DFT results

When a sheet of 1T-TiSe2 (P-3m1) (4 layers) is calculated with PBE+D3(BJ), the work function is 5.34 eV.

When a two-dimensional crystal of NbSSe (R3m, rhombohedral) (1 layer) is calculated with DFT (PBE) (remark: doubtful), the work function is 5.86 eV.

When a slab cut parallel to the (11-20) plane of molybdenum mononitride (about 9 Å thick, with Ti for the outermost Mo) is calculated with DFT (PBE), the work function is 3.74 eV.

We ran r2SCAN+rVV10 on the (001) surface of rammelsbergite (NiAs2) (Pnnm) (8.9 Å film) and found that its work function is 5.01 eV.

We ran r2SCAN+rVV10 on a two-dimensional crystal of S4TaW (Cm, monoclinic) (1 layer) and found that its work function is 6.00 eV.

When the (001) surface plane of C3Nb2Ta (I4/mmm, tetragonal) (6.7 Å film) is calculated with DFT (PBEsol), the work function is 3.57 eV.

We ran DFT (PBE) on the (111) surface plane of L12 LaPd3 (Pm-3m, cubic) (4.9 Å film) and found that its work function is 3.38 eV.

We ran DFT (LDA) on the (010) surface plane of Si2TiZr (P21/m, monoclinic) (5.5 Å film) and found that its work function is 4.14 eV.

When a slab cut parallel to the (001) plane of AlPd (about 7 Å thick, with Pt for the outermost Al) is calculated with RPBE, the work function is 4.55 eV.

When a slab cut parallel to the (100) plane of nickel germanide (about 8 Å thick, with Si for the outermost Ge) is calculated with DFT (PBEsol), the work function is 4.82 eV.

We ran DFT (PBE) on a P(Se) center (next to 2 Mo and 1 W) in a sheet of MoS4Se2W2 (1 in 6) (remark: doubtful) and found that its work function is 5.81 eV.

We ran WC on a slab cut parallel to the (110) plane of vanadium monoboride (about 8 Å thick) and found that its work function is 4.38 eV.

When the (10-10) surface plane of C3HfTi2 (P-3m1, trigonal) (8.2 Å film) is calculated with DFT (PBE), the work function is 4.04 eV.

When a slab cut parallel to the (111) plane of Ag3Au (about 7 Å thick, with Cd for the outermost Ag) is calculated with DFT (PBE), the work function is 4.18 eV.

When the (10-10) surface plane of LaY (P63/mmc, hexagonal) (6.4 Å film) is calculated with DFT (PBE), the work function is 3.08 eV.

We ran WC on the (100) surface plane of manganese phosphide (Pnma, orthorhombic) (7.7 Å film) and found that its work function is 4.86 eV.